Within r²SCAN+rVV10, one Si atom on free-standing graphene with a four-atom hole (one C and its three neighbours) (where it lands) (remark: bonds of the sheet break open) is found to have a distance from the sheet's mid-plane of 1.15 Å, a Bader charge of Si of 1.45 e, a magnetic moment in the PAW sphere of Si of 0.07 μB, a shortest distance from the guest Si to the sheet's C of 1.83 Å and a largest displacement of an atom of the sheet of 0.60 Å. Within r²SCAN+rVV10, Au single atom on pristine 1T-phase PtSe2 monolayer, free-standing (at the transition state for passing through) is found to have a distance from the sheet's mid-plane of 1.31 Å, a Bader charge of Au of 0.04 e and a Hirshfeld moment of Au of 0.05 μB.